Simulation summary

transition state 1 of the aqueous Si(NH2)2F-NHSiH3 + HF reaction (Si-N cleavage, silicon nitride cluster model), 6 further explicit waters, etchant at 1 mol/L, associative path; at this point: Si-F forms
functional: B3LYP-D4/C-PCM
Si–N(leaving group) distance: 1.689 angstrom
magnitude of the unstable-mode frequency: 89 cm^-1
r(Si–F, forming): 2.780 angstrom
bond angle between the attacking and departing groups: 83 deg

Mo(NH2)Cl5* → Mo(NH2)Cl4* + Cl* on the Mo/N-terminated β-Mo2N(001) surface
functional: rev-vdW-DF2
remark: this method missed its lab check
intrinsic activation energy of the surface step, from the adsorbed reactant: 0.25 eV

reaction SiN(CH3)2* + H* → HN(CH3)2* + Si* on Co/Si-terminated CoSi(100)
functional: harmonic transition-state theory on RPBE//rev-vdW-DF2
remark: the saddle is only one stage's, and another may be higher; DFT didn't follow the whole path
log10 of the site-normalized forward rate constant in s⁻¹ at unit coverages, 200 °C: 7.5
log10 of the site-normalized forward rate constant in s⁻¹ at unit coverages, 300 °C: 8.6
log10 of the site-normalized forward rate constant in s⁻¹ at unit coverages, 400 °C: 9.4
log10 of the reverse reaction rate per site in s⁻¹ at unit coverages and 300 °C: 4.8

Cl occupying the oxygen site in a-Ga2O3, at an O site with original Ga–O bond lengths of 1.83, 1.91 and 1.92 Å, E_F at the CBM, referenced to ½Cl2 and ½O2
functional: r2SCAN
remark: a learned potential made the glass; not checked against measurements; one site in one model
E_form, charge state +1: 2.83 eV

SiO2 on Si(001) (model 3), O atom (bonded to 2 Si at 1.60 to 1.64 Å with an angle of 149°; 3.0 Å from the defect's centre; 4.2 Å into the amorphous SiO2 from the interface) at interstitial H (charge -1; 4.5 Å into the amorphous SiO2 from the interface) in a stack
functional: HSE06 ΔSCF
remark: atoms' shifts narrowly missed their lab check; one small model of the interface
O 1s core-level shift relative to the same atom in the defect-free structure: -0.89 eV

amorphous InGaZnO4 of low density (4.75 g/cm³), O vacancy (charge +1; the missing O was bonded to 2 In and 1 Zn; nearest metals In at 2.0 Å, In at 2.5 Å, Zn at 2.7 Å, Ga at 3.3 Å and In at 3.6 Å)
functional: HSE06
remark: not checked against measurements; a learned potential made the glass
E_q − ½(E_(q−1) + E_(q+1)) (> 0: charge state q never stable): 0.21 eV

reaction between adsorbed Al(N(CH3)2)3 and adsorbed TaCl5 yielding Al(N(CH3)2)3Cl and TaCl4 adsorbates on aluminum-terminated Al3Ta(110)
functional: optB88-vdW//rev-vdW-DF2
remark: this method puts whole depositions too far uphill; the program warned about an electronic state
ΔE_rxn (species adsorbed separately): -0.72 eV

Sn at the Σ3 (111)[1-10] symmetric tilt grain boundary in bcc Mo, substitutional solute on the Mo site, 1.45 atoms nm⁻²
functional: r2SCAN
minimum Sn-Mo internuclear distance: 2.89 angstrom
q_Bader(Sn solute): -0.18 e
GB expansion along the plane normal, referenced to the clean GB: 0.08 angstrom